According to r²SCAN with half a core hole, an O atom (neighbours In at 2.12 Å (which has 4 O), Ga at 2.12 Å (6 O), In at 2.13 Å (6 O), In at 2.42 Å (6 O); 2.21 Å from the defect) at an O vacancy (charge +2; the missing O was bonded to 3 In and 1 Ga; nearest metals In at 2.1 Å, Ga at 2.3 Å, In at 2.5 Å, In at 3.0 Å and Ga at 3.3 Å) in InGaZnO4 (amorphous) (broadening = 1 eV, energy calibrated to expt. ZnO peak) (remark: not checked against measurements; a learned potential made the glass; includes a lasting rearrangement of the glass) has a peak cross-section of the O K-edge absorption (1st of 3 peaks) of 1.11 Mb, a peak cross-section of the O K-edge absorption (2nd of 3 peaks) of 0.75 Mb and a peak cross-section of the O K-edge absorption (3rd of 3 peaks) of 0.50 Mb.
According to LAK with a full core hole on r²SCAN geometries, an O atom (of a hydroxyl; neighbours Zn at 2.01 Å (which has 4 O), Zn at 2.12 Å (4 O), In at 2.14 Å (5 O); H at 1.011 Å; 1.01 Å from the defect) at interstitial H (charge +1; as a hydroxyl; nearest metals Zn at 2.3 Å, Zn at 2.4 Å, Zn at 2.4 Å, In at 2.5 Å and Zn at 2.6 Å) in amorphous indium gallium zinc oxide with an atomic ratio of In:Ga:Zn = 1:1:4 (broadening = 1 eV, energy calibrated to expt. ZnO peak) (remark: not checked against measurements; a learned potential made the glass; includes a lasting rearrangement of the glass) has a peak cross-section of the O K-edge absorption (1st of 2 peaks) of 1.59 Mb and a peak cross-section of the O K-edge absorption (2nd of 2 peaks) of 0.44 Mb.